Simulation summary

LiIr intermetallic (Pmmn, no. 59), (0 0 1) surface plane
functional: RPBE
adsorption energy of H by RPBE: -0.13 eV
adsorption energy of CO by RPBE: -2.199 eV
adsorption energy of H less that of CO by RPBE: 2.07 eV

LaAg2Al3 (P6/mmm), neutral Al vacancy
functional: DFT (r2SCAN)
change of the net moment by a vacancy: 0.00 μB